Calculated properties

rev-vdW-DF2 run on AlH3(N(CH3)3)* → AlH3* + N(CH3)3* on the Al-terminated NiAl(100) surface (remark: this method puts whole depositions too far uphill) finished: reaction energy relative to isolated adsorbed species, without coadsorbate interactions = 0.12 eV
harmonic transition-state theory on RPBE//rev-vdW-DF2 run on reaction MoH2(EtCp)2* → MoH2(cyclo[C(CH2CH2)CHCHCHCH])(EtCp)* + H* on Mo(110) precovered with 9.1 O per nm², periodic surface cell of 1.75 square nanometres (remark: an adsorbate's ring lies on the surface, and has nearly left its metal; may be too fast, as any rise to the separated fragments isn't counted) finished: log10 k_fwd (s⁻¹) at 200 °C = -3.0, log10 k_fwd (s⁻¹) at 300 °C = -0.5, log10 k_fwd (s⁻¹) at 400 °C = 1.3
r2SCAN+rVV10 run on amorphous phase of GeSe2, reaction Se-Se + H2 → Se-H + H-Se of one molecule with one Se-Se bond, chosen typical bond 2.35 Å, attacked Se 1×Se + 1×Ge, leaving Se 1×Se + 1×Ge at 94° to the bond (remark: not checked against measurements; a learned potential made the glass) finished: relative energy ΔE of the reactant complex (free gas + empty glass = 0) = -0.12 eV
transition-state theory on rev-vdW-DF2//r2SCAN+rVV10 run on clean Ge(111)-(2×2) with adatoms, reaction AlCl3(g) → AlCl2* + Cl* (dissociative adsorption; AlCl2 goes to the Ge rest atom and Cl to the Ge adatom) at an adatom and the nearest rest atom (bare Ge and bare Ge), 1.66 nm² simulation cell (remark: r2SCAN+rVV10 missed its lab check on barriers; the saddle may be that of another motion) finished: common logarithm of the barrier-crossing frequency per free site, in s⁻¹, from the gas at 1 Torr and 500 °C = 4.2, log10 of the rate coefficient in s⁻¹ for crossing the barrier out of the adsorbed state at 300 °C = 4.8, log10 of the rate coefficient in s⁻¹ for crossing the barrier out of the adsorbed state at 400 °C = 5.9, log10 of the rate coefficient in s⁻¹ for crossing the barrier out of the adsorbed state at 500 °C = 6.7
r2SCAN with HSE06 band edges run on rhombohedral LaAlO3, Pd_{i}, at the chemical-potential limit giving the lowest formation energy, Δμ(Pd) = 0 eV (elemental reference) (remark: a lower state may be missing; not checked against measurements) finished: defect formation energy of the +2 charge state for EF at the valence band edge = 1.39 eV, defect formation energy of the +1 charge state for EF at the valence band edge = 4.20 eV, defect formation energy of the 0 charge state for EF at the valence band edge = 7.75 eV, formation energy with the Fermi level at midgap = 6.71 eV
r2SCAN run on amorphous In-Ga-Zn-O (In:Ga:Zn = 3:2:1), In atom (bonded to 5 O; 3.70 Å from the defect) at an O vacancy holding one H (charge -1; as H on metal; the missing O was bonded to 1 In, 1 Ga and 2 Zn; nearest metals Ga at 1.8 Å, Zn at 1.8 Å, In at 2.4 Å, Zn at 2.4 Å and Ga at 2.6 Å) (remark: such values missed their lab check, which had only other elements; a learned potential made the glass; it may ionize in a larger cell; metals trap two of the electrons, and in HSE06 such forms are almost never as stable as charge +1) finished: indium-115 quadrupolar coupling C_Q = 126 MHz, EFG asymmetry parameter η = 0.80
RPBE-D3//r2SCAN+rVV10 run on CO on chlorinated α-Al2O3(0001) (5.1 nm⁻² terminal Cl, 5.1 nm⁻² bridging OH), not dissociated, surface concentration 0.73E14 cm-2 (remark: not checked against measurements) finished: ΔE_ads (negative means binding) = -0.19 eV
r2SCAN+rVV10 run on α-cristobalite SiO2(101) with 4.9 single silanols per nm², band of the bend of CH bonded to two C (mixed with the motion of the slab's own bonds; the 8th highest in wavenumber of 8 such; one mode per cell) at the reacting site after the step O-H* + SiPh(OMe)3 → O-SiPh(OMe)2* + MeOH, 1.6 nm² cell (remark: not checked against measurements; the product may have lower forms; less sure, as it couples to atoms that were held) finished: IIR per cell (E ⊥ surface) = 1.6 km/mol
harmonic transition-state theory on RPBE//rev-vdW-DF2 run on the reaction Ru(cyclo[C(CH2)CHCHCHCH])(MeCp)* → Ru(MeCp)* + cyclo[C(CH2)CHCHCHCH]* on Ru(0001) (remark: an adsorbate's ring lies on the surface, and has nearly left its metal) finished: log10 k_fwd (s⁻¹) at 200 °C = 12.0, log10 k_fwd (s⁻¹) at 300 °C = 12.2, log10 k_fwd (s⁻¹) at 400 °C = 12.4
G0W0@ωB97X-D3(BJ)//ωB97X-D3(BJ) run on gaseous Fe(PF3), name: (trifluorophosphine)iron (remark: not checked against measurements; a ground state's spin is unsure) finished: negative of the energy of occupied level 1 relative to vacuum, counted from the highest, degenerate levels grouped = 6.5 eV, negative of the energy of occupied level 2 relative to vacuum, counted from the highest, degenerate levels grouped = 7.6 eV, negative of the energy of occupied level 3 relative to vacuum, counted from the highest, degenerate levels grouped = 10.0 eV, negative of the energy of occupied level 4 relative to vacuum, counted from the highest, degenerate levels grouped = 10.1 eV, negative of the energy of occupied level 5 relative to vacuum, counted from the highest, degenerate levels grouped = 11.2 eV, negative of the energy of occupied level 6 relative to vacuum, counted from the highest, degenerate levels grouped = 13.4 eV
r2SCAN+rVV10 run on HfO2 in the tetragonal P42/nmc phase with 3.12% yttrium and 3.12% phosphorus substitution on the cation sublattice, fully relaxed, single Hf30YPO64 SQS (remark: not checked against measurements) finished: short lattice constant of the pseudocubic cell = 5.059 Å, bpc (apc ≤ bpc ≤ cpc) = 5.062 Å, largest pseudocubic lattice parameter = 5.178 Å
rev-vdW-DF2 run on otherwise hydrogen-terminated Si(111) surface, band of the Si-H stretch of SiH bonded to three Si (one mode per cell) beside the reacting site before the step SiH2Cl2(g) → SiH2Cl* + Cl* (at two neighbouring top atoms (bare Si and bare Si)), slab model with a cell area of 1.2 nm² finished: bond length averaged over the stretching bonds = 1.508 Å
ωB97M-V//ωB97X-D3(BJ) run on the reactant complex of the gas-phase oxidative addition Ru(CH2CHCH2)2 + NH3 → RuH(CH2CHCH2)2(NH2), singlet (remark: not checked against measurements) finished: enthalpy relative to the separated reactants at 298 K = -93.9 kJ mol⁻¹
r2SCAN+rVV10 run on single W adatom on Cu(111) with 0.25 ML Ge substituted into the top layer (remark: the adatom is metastable, as it's lower once it enters or rearranges the surface; functionals disagree on its spin; the added element's arrangement is assumed) finished: energy change on exchange with a surface atom = -2.826 eV
r2SCAN run on GaSb [No. 216], under [111] uniaxial compressive stress finished: ε_trans (⊥ load, ⊥ [1-10]) at ε_axial = −12% = 3.2 %, ε_trans (⊥ load, ⊥ [1-10]) at ε_axial = −14% = 3.8 %
r2SCAN run on interstitially incorporated Ge in amorphous Ru72B28, starting positions at the largest voids, after relaxation, mean over sites (remark: a learned potential made the glass) finished: Bader charge of Ge at rest = 0.31 e, V_Bader(Ge) at the energy minimum = 12.2 Å3, magnetic moment of Ge at rest (not at a saddle point) = 0 μB, separation of the germanium atom from its closest neighbor in the relaxed state = 2.37 Å
r2SCAN run on Ni2Si [Pnma], Co2Si-type structure, axes b < a < c, in tension along [001], other stresses relaxed finished: energy relative to the unstrained structure at 15% tensile strain = 98.7 meV per atom, energy relative to the unstrained structure at 17.5% tensile strain = 122.1 meV per atom, energy relative to the unstrained structure at 18.3% tensile strain = 129.8 meV per atom, energy relative to the unstrained structure at 18.8% tensile strain = 134.0 meV per atom, energy relative to the unstrained structure at 19.1% tensile strain = 137.0 meV per atom
r2SCAN+rVV10 run on beryllium and tin co-doped zinc blende GaN, 8.33 at.% Be and 8.33 at.% Sn on the cation sublattice, fully relaxed, single Ga40Be4Sn4N48 SQS finished: N effective coordination number = 3.9, average bond distance of N to its bonded neighbors = 1.939 Å
HSE06-D3(BJ)//r2SCAN+rVV10 run on bulk PdCl2 [Pnnm], etch reaction PdCl2(s) + 2 Hacac(g) → Pd(acac)2(g) + 2 HCl(g) (remark: only r2SCAN+rVV10 has a lab check's verdict) finished: overall reaction energy, normalised to the number of atoms removed = 1.85 eV
PBEsol + transition-state theory with r2SCAN vibrations run on IrSi [No. 62], Vac_{Ir} (remark: the same calculation in r2SCAN missed its lab check on diffusion in compounds; the perfect crystal would probably distort at 0 K; a lower path may exist; the crystal distorts easily, so it may depend on the cell; an unusually small prefactor, for which the harmonic approximation is untested) finished: base-10 logarithm of the b-axis defect diffusivity in cm²/s at 300 °C = -29.4
r2SCAN run on interstitial O near the a-HfO2/a-In2O3 interface, depth 2.4 Å in a-HfO2 from interface 1, q = +2: 1 Hf and 2 O neighbours, q = -2: 2 Hf and 2 In neighbours (remark: one site in one model; one charge is only metastable; the glass itself may hold the carrier; the defect moves or rebonds away from this site; its depth differs with its charge; the same calculation in HSE06 missed its lab check) finished: (+2/+1) charge transition level above the VBM of amorphous In2O3 = -0.45 eV
PW6B95-D3(BJ)//ωB97X-D3(BJ) run on intermediate in the gas-phase exchange of ligands between ReCl5 and BH3 to give ReHCl4 and BH2Cl, S = 1, with both the original and the newly formed bonds (remark: not checked against measurements; strong spin-orbit coupling is left out) finished: enthalpy relative to the separated reactants at 298 K = -86.7 kJ mol⁻¹
LAK on r2SCAN geometries run on amorphous In-Ga-Zn oxide (In:Ga:Zn = 2:3:1), Ga atom (bonded to 5 O at 1.89 to 2.13 Å), defect-free, quenched sample 5 (remark: such values missed their lab check; a learned potential made the glass) finished: ⁷¹Ga NMR quadrupolar coupling parameter C_Q = 9.0 MHz
r2SCAN-D4//ωB97X-D3(BJ) run on the gas-phase protolysis Ir(acac)(CO)2 + PH3 → Ir(PH2)(CO)2 + Hacac, Hacac: acetylacetone (enol), acac: acetylacetonate (remark: the same calculation in ωB97M-V missed its lab check on transition metals' reaction enthalpies) finished: molar reaction enthalpy ΔrH at T = 298 K = 135.6 kJ mol⁻¹
r2SCAN run on amorphous In-Ga-Zn-O (In:Ga:Zn = 2:1:3), O atom (bonded to 2 In and 2 Zn; 2.84 Å from the defect) at interstitial H (charge +1; as a hydroxyl; nearest metals In at 2.5 Å, Zn at 2.6 Å, In at 2.6 Å, Zn at 2.7 Å and Zn at 2.8 Å) (remark: not checked against measurements; a learned potential made the glass; without the cell's charged background, about 0.2 eV higher per unit of positive charge; with the core hole its sign may differ) finished: O 1s binding energy shift in the initial-state approximation, relative to the O mean in the pristine film = 0.49 eV, O 1s binding energy shift in the initial-state approximation, relative to the same atom without the defect = 0.33 eV
BEEF-vdW on rev-vdW-DF2 geometries run on clean GaN(10-10), ordered monolayer of the carboxylic acid C7HF5O2 (R-COOH → RCOO* + H*, R = pentafluorophenyl, H* on a surface anion) (remark: this kind of calculation missed its lab check) finished: packing density with the lowest energy per molecule among 2.43, 3.04 and 4.06 = 3.04 molecules/nm²
PW6B95-D3(BJ)//ωB97X-D3(BJ) run on formation of RhH(O)(CO)3 and N2 from RhH(CO)3 and N2O by gas-phase O-atom transfer (remark: the same calculation in ωB97M-V missed its lab check on transition metals' reaction enthalpies; a species has a lower, rearranged form) finished: molar reaction enthalpy ΔrH at T = 298 K = 21.9 kJ mol⁻¹
LAK with a full core hole on r2SCAN geometries run on amorphous In-Zn-O with In:Zn = 2:1, O atom (neighbours In at 2.17 Å (which has 6 O), In at 2.20 Å (3 O), In at 2.23 Å (6 O), In at 2.34 Å (6 O); 3.5 Å from the defect) at an O vacancy (charge 0; the missing O was bonded to 3 In; nearest metals In at 1.7 Å, In at 1.8 Å, In at 2.8 Å, In at 3.3 Å and In at 3.7 Å) (remark: such values missed their lab check; a learned potential made the glass) finished: change in oxygen K-edge X-ray absorption onset energy from that of the same atom without the defect = -0.43 eV, O K-edge XAS centroid shift vs. the same atom in the defect-free structure = -0.22 eV
rev-vdW-DF2 run on unmodified palladium (111), ordered monolayer of the thiol C12H26S (R-SH → RS* + ½ H2, R = dodecyl), molecular coverage 3.81 nm⁻², 1 per periodic cell (remark: r2SCAN+rVV10's magnetism here may be an artefact) finished: number of gauche torsions along the tails, Ng = 0 per cell, mean number of surface anchoring bonds = 3 per molecule, average S–Pd bond length (molecule–surface) = 2.43 Å
r2SCAN run on AlP (F-43m) at a substitutional Mg doping level of 7.6×10²⁰ cm⁻³ (Al-site dopant fraction x = 3.12%), regularly spaced neutral dopants, constrained to the pristine r2SCAN cell, no SO coupling (remark: not checked against measurements) finished: Fermi level position below the valence band maximum = 0.107 eV, conduction band edge energy measured from the Fermi level = 2.006 eV
harmonic transition-state theory on optB88-vdW//rev-vdW-DF2 run on reaction Rh(acac)(cod)* + O* → Rh(acac)* + cyclo[CH(O)CH2CH2CHCHCH2CH2CH]* on Rh(211) precovered with 7.9 O per nm², 1.78 nm² cell, acac: acetylacetonate, cod: 1,5-cyclooctadiene (remark: the same calculation in rev-vdW-DF2 missed its lab check on clean surfaces' barriers; the surface itself rearranges; the layer rearranges into a higher form than its reference, and a lower one may exist; the barrier may be too high, as the path starts above the reactants' lowest state; the barrier may be too low, as DFT didn't follow the whole path; a lower path may have been missed; DFT didn't follow the whole path; may be too fast, as any rise to the separated fragments isn't counted) finished: lg(kf/s⁻¹) at 200 °C, site-normalised, unit coverages = -20.7, lg(kf/s⁻¹) at 300 °C, site-normalised, unit coverages = -14.7, lg(kf/s⁻¹) at 400 °C, site-normalised, unit coverages = -10.5
HSE06 run on B on Si's site with added H near the interface of SiO2 on Si0.75Ge0.25(001) strained to Si, 3.5 Å into the Si0.75Ge0.25 from interface 1 (remark: one site in one model; this method missed its lab check) finished: Fermi-contact term A_iso for Ge-73, atom of highest spin density, q = -1 = -175.8 MHz